First-principles data

ωB97X-D3(BJ) predicts that the gas-phase protolysis Ir(acac)(CO)2 + HBr → IrBr(CO)2 + Hacac (Hacac: acetylacetone (enol), acac: acetylacetonate) has an Ir-Br distance (new bond, first product) of 2.36 angstrom, a Mayer bond order of the first product's new iridium–bromine bond of 0.99, a q_Ir (Hirshfeld, product 1) of 0.09 e, a H-O bond length in the second product (bond formed by the reaction) of 1.01 angstrom and a Mayer bond order (MBO) of the newly formed H–O bond in the second product of 0.86.